hybrid DFT (HSE06) predicts that a (010)-oriented Pb5 Sn1 Te6 surface (space group C2/m) (thickness t = 13.6 Å) (remark: doubtful: it includes the strain energy of another functional's geometry) has a surface formation energy of 0.25 J/m2.

DFT (r2SCAN) predicts that a (001)-oriented Ge1 Hf1 Nb2 surface (space group Cmcm) (thickness t = 8.1 Å) has a surface formation energy of 2.31 J/m2.

DFT-PBEsol gives a (11$\bar{2}$0)-oriented As1 Ga1 In2 P2 surface (space group P$\bar{3}$m1) (thickness t = 9.5 Å) a surface formation energy of 0.56 J/m2.

DFT (r2SCAN) predicts that a (10$\bar{1}$1)-oriented Au3 Pd3 Sc1 surface (space group R$\bar{3}$) (thickness t = 11.8 Å) has a surface formation energy of 1.34 J/m2.

optB88-vdW predicts that a (010)-oriented Al1 Ga1 N1 Sb1 surface (space group Cc) (thickness t = 3.7 Å) (remark: doubtful: it includes the strain energy of another functional's geometry) has a surface formation energy of 0.30 J/m2.

DFT (r2SCAN) predicts that a (101)-oriented Cu4 Y1 Zn2 surface (space group I4/mmm) (thickness t = 11.6 Å) has a surface formation energy of 1.59 J/m2.

DFT (r2SCAN) predicts that a (001)-oriented Pd1 Rh4 surface (space group Immm) (thickness t = 6.7 Å) has a surface formation energy of 2.60 J/m2.

hybrid DFT (HSE06) predicts that the (11-20) surface of MgCdZn2Te4 (space group R3m) (11.0 Å film) has a surface formation energy of 0.26 J/m2.

vdW-DF-cx gives a (001)-oriented Nb2 Ta1 W8 surface (space group C2/m) (thickness t = 6.9 Å) (remark: doubtful: it includes the strain energy of another functional's geometry) a surface formation energy of 4.07 J/m2.

DFT (LDA) gives a (110)-oriented Au1 Cl4 K5 surface (space group C2/m) (thickness t = 12.6 Å) (remark: doubtful: it includes the strain energy of another functional's geometry) a surface formation energy of 0.34 J/m2.

MACE-MPA-0 (machine-learned potential) predicts that a (110)-oriented Ir1 V3 surface (space group Fm$\bar{3}$m) (thickness t = 6.3 Å) has a surface formation energy of 2.58 J/m2.

BEEF-vdW predicts that a (0001)-oriented Al1 Cu6 surface (space group R$\bar{3}$m) (thickness t = 14.3 Å) (remark: doubtful: it includes the strain energy of another functional's geometry) has a surface formation energy of 1.29 J/m2.

SevenNet-l3i5 (machine-learned potential) gives a (010)-oriented Ba6 N2 P1 surface (space group C2/m) (thickness t = 6.2 Å) a surface formation energy of 0.19 J/m2.

SevenNet-l3i5 (machine-learned potential) predicts that the (100) surface of Y3Ge2 (space group P4/mbm) (7.5 Å film) has a surface formation energy of 0.97 J/m2.

hybrid DFT (HSE06) gives a (110)-oriented Mo1 N1 Nb1 surface (space group P4/nmm) (thickness t = 8.7 Å) (remark: doubtful: it includes the strain energy of another functional's geometry) a surface formation energy of 2.47 J/m2.

DFT-PBEsol gives a (0001)-oriented Ag1 Bi6 In12 surface (space group R$\bar{3}$) (thickness t = 9.2 Å) (remark: doubtful: the cells may differ in a second way, such as a distortion that only some of them made, so their differences needn't come from the stated change) a surface formation energy of 0.41 J/m2.